Computed values

Task: estimate the r2SCAN with HSE06 band edges result for F vacancy in KSrF3 (Pmmn) (site 2b at 0.25 0.75 0.09) (remark: By its imaginary polar vibration the perfect crystal would distort at 0 K, and these numbers are for the undistorted form).
Answer: unpaired electrons (charge +1) 0.00, unpaired electrons (charge 0) 1 and unpaired electrons (charge -1) 0.00

Task: estimate the r2SCAN with HSE06 band edges result for a Fᵢ center in BaHfF₆ (Cmme).
Answer: unpaired electrons (charge +1) 0.00, unpaired electrons (charge 0) 1 and unpaired electrons (charge -1) 0.00

Q: What does r2SCAN with HSE06 band edges give for a C_O center in RbTiO(PO₄) (Pna2₁) (site 4a at 0.11 0.81 0.53)?
A: The unpaired electrons (charge +4) is 0.00, the unpaired electrons (charge +1) is 1 and the unpaired electrons (charge 0) is 0.00.

Task: estimate the r2SCAN+rVV10 with HSE06 band edges result for a Zn_Se center in MgZnSe₂ (P-4m2) (remark: further charges may be stable).
Answer: unpaired electrons (charge +4) 0.00, unpaired electrons (charge +2) 0.00, unpaired electrons (charge +1) 1, unpaired electrons (charge 0) 0.00 and unpaired electrons (charge -1) 1